Calculated properties

[LDA on r²SCAN+rVV10 geometries] freestanding ZrO2 membrane with (111) faces and 6 cation layers, derived from the polar oIII polymorph (Pca2_1), polar axis c, 1 OH⁻ on the positive face and 1 H⁺ on the negative face, with 1 Sr for Zr and 1 O vacancy per 46 Å² cell, dopants in the middle layers (remark: not checked against measurements; the doped film is only metastable): solution energy (taking up rock-salt SrO and giving off monoclinic ZrO2) = 1.146 eV per Sr